Simulation summary

1. RuO₂ [P4₂/mnm]: PBE0 spin moment at the Ru site 1.08 μ_B